DFT results

| crystal | space group | case | theory | remark | result |
|---|---|---|---|---|---|
| NiSi$_2$P$_3$ | Imm2 | +3% uniaxial strain parallel to [100] | LDA | doubtful | energy difference ΔE with respect to the unstrained lattice 6.683 meV per atom |
| AuAgSrGe$_2$ | I$\bar{4}$m2 | - | AM05 | - | density of states within about 0.2 eV of the Fermi energy 0.308 states/eV per atom |
| CaMgO$_2$ | R$\bar{3}$m | - | HSE06 | - | calculated lowest direct band-gap energy E$_{dir}$ 6.011 eV |
| SnCa$_2$S$_3$ | P$\bar{3}$m1 | - | r²SCAN | - | mean atomic volume 23.9 Å³ per atom |
| Ru$_3$W$_5$ | Pm | - | SG4 | doubtful: it includes the strain energy of another functional's geometry | heat of formation 0.15 eV atom⁻¹ |
| KNaMg2Ge4O10F2 | C2/m | on the lattice of KNaMg2Si4O10F2 | r²SCAN | without LO-TO splitting | top zone-centre optical mode 943 cm⁻¹ |
| delta′-NbN | P63/mmc | - | HISS | - | density of states within about 0.2 eV of the Fermi energy 0.113 states/eV per atom |
| RbO$_2$Cl | Cmcm | shear strain of +1.8% between the [001] and [100] directions | r²SCAN+D4 | - | lowest optical-branch frequency at the BZ center (negative for an imaginary mode) 26.11 cm⁻¹; direction-averaged optical dielectric constant 2.485; directionally averaged long-wavelength refractive index 1.576 |